Simulation summary

Compound & System & Theory & Remark & Result \\
\hline
one Se atom on free-standing monolayer h-BN with a 21.8° tilt grain boundary of pentagons and heptagons containing N–N bonds & the relaxed defect's two sides differ, and one is called the upper & r²SCAN+rVV10 & bonds of the sheet break open; the atom probably desorbs more easily than it passes & zero-point correction to the barrier to pass through the sheet from where it lands (from above) 0.00 eV \\
one F atom on free-standing monolayer H-phase WS$_{2}$ with the closest cross-face pair of S vacancies & - & r²SCAN+rVV10 & bonds of the sheet break open; only between two bound sites, not for getting free & ZPE correction to the sheet-crossing activation energy from the adsorbed state 0.00 eV \\
one H atom on free-standing monolayer 1H-WS2 with two S vacancies, one in each face and as close as they can be & - & r²SCAN+rVV10 & only between two bound sites, not for getting free; leaving the opening costs more & ZPE correction to the sheet-crossing activation energy from the adsorbed state 0.04 eV \\
single bromine atom on a pristine suspended single-layer 1H-MoS$_{2}$ membrane & - & r²SCAN+rVV10 & bonds of the sheet break open; new bonds form within the sheet; the top may be in a higher spin state; the atom probably desorbs more easily than it passes & ZPE correction to the sheet-crossing activation energy from the adsorbed state 0.02 eV \\